a-InGaZnO4 at a low density of 5.24 g/cm³, O atom (neighbours Ga at 1.82 Å (which has 4 O), Zn at 1.98 Å (5 O), In at 2.08 Å (5 O)), defect-free, quenched sample 7, 1 eV broadening, energy scale calibrated to ZnO's measured peak by r²SCAN with half a core hole (remark: not checked against measurements; a learned potential made the glass) => maximum cross-section σ_max of the 1st of 3 O K-edge absorption peaks 0.90 Mb, peak absorption cross section at the oxygen K edge (2nd peak out of 3) 0.98 Mb, oxygen K-edge X-ray absorption cross section at peak 3 of 3 0.66 Mb